AlFe2Mo [Fm-3m, no. 225], (110) surface plane, 4.1 Å thin film by PBEsol (remark: not the ground state) → average nearest-neighbor distance 2.352 Å, vertical distance between the film's topmost and bottommost nuclei 2.429 Å, closest atom–atom distance 2.294 Å
Ti4Al5 [I4/mmm], neutral Al vacancy (next to 6 Al and 6 Ti), 27-atom cell by r2SCAN → mean outward NN displacement Δr around the defect 0.007 Å, largest displacement of a host atom 0.045 Å